DFT results

Compound & Symmetry & Case & Method & Result \\
\hline
VIn2Ga2 & Fmmm & - & MACE-MPA-0 (machine-learned potential) & isotropic aggregate V$_{S}$ 2.417 km/s; Debye temperature from elastic wave velocities 285.4 K \\
tetragonal nickel antimonate(1 0 0) slab & P4$_{2}$/mnm & 9.3 Å film & HISS & magnetic moment 0.22 μ_B/atom \\